{"formula": "methylated amorphous SiO2 (a model of SiOCH), with 2.8 Si-CH3 and 1.4 OH per nm²", "case": "reaction RuCpEt(CO)2 → Ru(C5H5)Et(CO)* + CO (RuCpEt(CO)2 = dicarbonyl(cyclopentadienyl)(ethyl)ruthenium) at a full inhibitor layer of acetic acid (bound by AcOH + OH* → C2H3O2* + H2O; 0.7 per nm²), 1.45 nm² cell", "xc": "rev-vdW-DF2//r2SCAN+rVV10", "remark": "not checked against measurements; from a constrained structure, not a true saddle; one patch of a glass that a learned potential made; the slab may have a lower form", "transition-state energy (relative to the separated reactants) [eV]": 1.77, "activation barrier (from the adsorbed state) [eV]": 2.30, "shift of the transition-state energy by the inhibitor (inhibited less uninhibited surface, each at its best site) [eV]": 0.38}